MgCu5Ge2 (P4/mmm)
functional: r2SCAN
Vzz(Mg): 0.02 ×10²¹ V/m²

Ag2ZnSiO4 (I-4, no. 82)
functional: r2SCAN
Vzz(Zn): -0.91 ×10²¹ V/m²
Zn-site field-gradient asymmetry parameter: 0.00
magnitude of the Zn quadrupole coupling constant: 2.67 MHz
highest nuclear quadrupole resonance frequency of zinc: 0.801 MHz
Vzz(Si): 0.134 ×10²¹ V/m²
Si-site field-gradient asymmetry parameter: 0.00